Within HISS, V_O + N near the interface of a-HfO2 on a-In2O3 (2.4 Å into the a-In2O3 from interface 1) (remark: one site in one model; the glass itself may hold the carrier; includes a wider rearrangement of the stack; the same calculation in HSE06 missed its lab check) is found to have a thermodynamic charge-state transition energy (+5/+4) measured from the valence band top of amorphous In2O3 of 2.14 eV.